vdW-DF-cx run on intermetallic VNiCu (Imm2), +3% uniaxial strain along [001], other dimensions held (remark: doubtful: it includes the strain energy of another functional's geometry) finished: E_strained − E_unstrained = 8.933 meV/atom
PET-OMat-S (machine-learned potential) run on cubic ReO3, +1% biaxial strain in the (110) plane finished: E_strained − E_unstrained = 3.474 meV/atom, average in-plane normal stress (+ tensile, − compressive) = 4.025 GPa
SevenNet-l3i5+D3(BJ) (machine-learned potential) run on Na3LiS4 (P-3m1), -2.4% biaxial strain in the (0001) plane finished: E_strained − E_unstrained = 5.703 meV/atom, average in-plane normal stress (+ tensile, − compressive) = -2.076 GPa
PBEsol run on gallium aluminum arsenide Ga2AlAs3 (P3m1), +0.8% biaxial strain in the (0001) plane finished: E_strained − E_unstrained = 1.376 meV/atom, average in-plane normal stress (+ tensile, − compressive) = 1.233 GPa
PBEsol run on ordered W0.75Mo0.25O3 (P4/mmm), +2.4% biaxial strain in the (110) plane, other dimensions held finished: E_strained − E_unstrained = 25.12 meV/atom, average in-plane normal stress (+ tensile, − compressive) = 11.99 GPa
PBEsol run on anatase TiO2, -2.4% uniaxial strain along [001] finished: E_strained − E_unstrained = 2.338 meV/atom, uniaxial stress σ (positive in tension) = -2.696 GPa
PET-OMAD-S (machine-learned potential) run on GaAl3O6 (R3), +4.5% uniaxial strain along [0001] finished: E_strained − E_unstrained = 19.56 meV/atom, uniaxial stress σ (positive in tension) = 15.88 GPa
PET-OMat-S (machine-learned potential) run on titanium vanadium oxide TiVO4 (Cmmm), +0.5% biaxial strain in the (010) plane finished: E_strained − E_unstrained = 0.876 meV/atom, average in-plane normal stress (+ tensile, − compressive) = 2.608 GPa
MACE-MPA-0 (machine-learned potential) run on palladium gold copper silicide Pd2Au3Cu2Si3 (P2/m), -0.8% uniaxial strain along [010] finished: E_strained − E_unstrained = 0.218 meV/atom, uniaxial stress σ (positive in tension) = -0.570 GPa
PET-OMat-S (machine-learned potential) run on Al3SbAs2 (P3m1), +6.75% shear strain between [11-20] and [1-100] finished: E_strained − E_unstrained = 13.61 meV/atom, shearing stress = 2.484 GPa
PBEsol run on ilmenite-type ZnSnO3, +1% biaxial strain in the (10-10) plane, other dimensions held finished: E_strained − E_unstrained = 2.128 meV/atom, average in-plane normal stress (+ tensile, − compressive) = 3.349 GPa
PBE run on half-Heusler ScPdSb, +2.25% biaxial strain in the (110) plane, other dimensions held finished: E_strained − E_unstrained = 14.82 meV/atom, average in-plane normal stress (+ tensile, − compressive) = 4.534 GPa
r²SCAN+D3(BJ)-ATM run on SnSeS, two-dimensional (2D) nanosheet, +3% biaxial strain in its plane finished: E_strained − E_unstrained = 19.60 meV/atom, mean normal membrane stress (tension positive) = 2.414 N/m
MACE-MPA-0 (machine-learned potential) run on rhodplumsite (Rh3Pb2S2), -1% biaxial strain in the (0001) plane finished: E_strained − E_unstrained = 2.143 meV/atom, average in-plane normal stress (+ tensile, − compressive) = -1.825 GPa
MACE-MPA-0 (machine-learned potential) run on ordered InP0.5As0.5 (Cm), -1% uniaxial strain along [100] finished: E_strained − E_unstrained = 0.565 meV/atom, uniaxial stress σ (positive in tension) = -0.658 GPa
MACE-MPA-0 (machine-learned potential) run on ordered Zr0.5Ti0.5Cu (Cm), +1% uniaxial strain along [001], other dimensions held finished: E_strained − E_unstrained = 0.696 meV/atom, uniaxial stress σ (positive in tension) = 1.370 GPa
PET-OMAD-S (machine-learned potential) run on Li6SiMoO8 (Pm), +3% biaxial strain in the (001) plane, other dimensions held finished: E_strained − E_unstrained = 8.170 meV/atom, average in-plane normal stress (+ tensile, − compressive) = 3.895 GPa
LDA run on ordered MgGe0.5Si0.5N2 (Pc), +2.25% uniaxial strain along [100] finished: E_strained − E_unstrained = 4.566 meV/atom, uniaxial stress σ (positive in tension) = 6.140 GPa
PET-OMat-S (machine-learned potential) run on WO2Cl (P4/mmm), +1.6% biaxial strain in the (001) plane, other dimensions held finished: E_strained − E_unstrained = 13.50 meV/atom, average in-plane normal stress (+ tensile, − compressive) = 6.918 GPa
MACE-MPA-0 (machine-learned potential) run on intermetallic PtNiCu2Al4 (Pmmm), +2% biaxial strain in the (001) plane, other dimensions held (remark: doubtful: it relaxed to a cell whose proportions differ from the given one's by over 8%) finished: E_strained − E_unstrained = 9.374 meV/atom, average in-plane normal stress (+ tensile, − compressive) = 5.345 GPa
PET-OMat-S (machine-learned potential) run on In6PAs4Sb (P3m1), +1.2% uniaxial strain along [0001] finished: E_strained − E_unstrained = 1.012 meV/atom, uniaxial stress σ (positive in tension) = 0.914 GPa
PBE run on potassium gold arsenide K2AuAs (Cmcm), -2% biaxial strain in the (001) plane finished: E_strained − E_unstrained = 3.636 meV/atom, average in-plane normal stress (+ tensile, − compressive) = -1.002 GPa
MACE-MPA-0 (machine-learned potential) run on hafnium iridium rhodium arsenide HfIr3Rh3As4 (Amm2), -1% biaxial strain in the (100) plane finished: E_strained − E_unstrained = 1.747 meV/atom, average in-plane normal stress (+ tensile, − compressive) = -1.798 GPa
PBE run on orthorhombic tridymite (SiO2) (C222_1), -0.75% uniaxial strain along [100] finished: E_strained − E_unstrained = 0.239 meV/atom, uniaxial stress σ (positive in tension) = -0.492 GPa